With CCSD(T)//ωB97X-D3(BJ), we obtain for the gas-phase dissociative ionization e⁻ + Sb(NMe2) → Sb + NMe2⁺ + 2 e⁻ (remark: not checked against measurements; a ground state's spin is unsure; the ion is taken intact, though it has a lower isomer) a thermochemical reaction threshold ΔE(0 K) of 10.74 eV.

Calculations on ditungsten nitride (W<sub>2</sub>N) (I4<sub>1</sub>/amd) with RPBE (remark: the lattice has imaginary phonons at 295 K in one or more functionals) yield an a-axis lattice constant of 4.3128 angstrom and a c lattice constant of 7.9902 angstrom.

With PBEsol (partly with r²SCAN force constants) + T-matrix and Boltzmann transport, we obtain for the S<sub>O</sub> defect in rutile germanium(IV) oxide (defect charge q = 0, n<sub>def</sub> = 1 × 10^20 cm^-3, orientation-averaged) (remark: the same calculation in r2SCAN missed its lab check) a κ<sub>L</sub> (300 K, boundary MFP 20 nm) of 12.0 W m-1 K-1, a κ<sub>L</sub> (300 K, boundary MFP 100 nm) of 20.2 W m-1 K-1 and a κ<sub>L</sub> (300 K, boundary MFP 1000 nm) of 29.6 W m-1 K-1.

With scalar-relativistic ωB97M-V, we obtain for an isolated K⁰–Tc⁰ atom pair (lowest-energy electronic solution found, vs. two non-interacting atoms) (remark: not checked against measurements) an interaction energy ΔE<sub>int</sub> at 2 Å of 1.815 eV, an interaction energy ΔE<sub>int</sub> at 2.2 Å of 0.822 eV, an interaction energy ΔE<sub>int</sub> at 2.4 Å of 0.058 eV and an interaction energy ΔE<sub>int</sub> at 2.6 Å of -0.426 eV.

Calculations on H transfer from adsorbed CH<sub>3</sub>CH<sub>2</sub>CH<sub>2</sub>CH<sub>2</sub> to the Ni/Si-terminated NiSi(010) surface (unit cell with b < a < c) to give CH<sub>3</sub>CH<sub>2</sub>CH<sub>2</sub>CH* and H* with harmonic transition-state theory on r²SCAN+rVV10//rev-vdW-DF2 (remark: the same calculation in rev-vdW-DF2 missed its lab check on barriers) yield a log10 of the forward rate constant in s⁻¹ at 200 °C of -1.3, a log10 of the forward rate constant in s⁻¹ at 300 °C of 1.2, a log10 of the forward rate constant in s⁻¹ at 400 °C of 3.0 and a log10(k<sub>rev</sub>/s⁻¹) at 300 °C, per site at unit coverages of -0.6.

Calculations on the I<sub>i</sub> defect in copper (Cu) (Fm-3m) (most stable site, I takes a site of Cu and pushes that atom out, I next to 13 Cu, host Cu displaced off the lattice sites) with r2SCAN yield a Bader charge on I of -0.13 e and a volume of the I atom's Bader basin of 20.0 Å^3.

Calculations on an In atom (bonded to 5 O at 2.05 to 2.29 Å) in amorphous In-Ga-Zn oxide (In:Ga:Zn = 3:1:1) (defect-free, quenched sample 1) with HSE06 on r²SCAN geometries (remark: such values missed their lab check, which had only other elements; a learned potential made the glass) yield a ¹¹⁵In C_Q of 161 MHz.

Calculations on HfCp2Me2 adsorbed on bare RuO2(110) (coverage 0.85 per nm², intact) with r²SCAN+rVV10 (remark: the slab's magnetism is unchecked; the slab's magnetism is probably much exaggerated; at best metastable, as a reacted form is lower in r2SCAN+rVV10) yield a substrate deformation energy E<sub>def</sub>,sub of 0.17 eV, an adsorbate deformation energy of 0.38 eV, an interaction energy between the distorted adsorbate and distorted surface of -2.80 eV and a non-local van der Waals contribution to the adsorption energy of -0.80 eV.

Calculations on the Li<sub>i</sub> defect in ferroelectric orthorhombic hafnium(IV) oxide (growth conditions chosen to minimise the dopant's formation energy, Li chemical potential -0.53 eV referenced to the element) with r²SCAN with HSE06 band edges (remark: a lower state may be missing; not checked against measurements) yield a formation energy in the +1 charge state with the Fermi level at the valence band maximum of -2.76 eV and a defect formation energy at mid-gap of 0.28 eV.

Calculations on the (101) face of titanium monosilicide (TiSi) (Pnma) (outer planes as cut: Si/TiSi/Ti/Ti at depths of 0.0/0.4/1.4/1.8 Å, axes: 6.5 × 3.6 × 5.0 Å) with rev-vdW-DF2 (remark: not checked against measurements) yield a surface energy per unit area of 2.6 J m⁻².

Calculations on the gas-phase dissociation ZnHMe⁺ → ZnH + CH3⁺ with ωB97M-V//ωB97X-D3(BJ) (remark: not checked against measurements) yield an energy of dissociation at 0 K of 3.39 eV.

Calculations on MgZn2-type Pb<sub>2</sub>K (relaxed using the r2SCAN functional) with LAK yield a ρ₀λ product along a (constant mean free path approximation) of 21.6 ×10⁻¹⁶ Ω m², a ρλ along the c axis at constant λ of 22.9 ×10⁻¹⁶ Ω m² and a ρλ (constant λ, from direction-averaged σ) of 22.0 ×10⁻¹⁶ Ω m².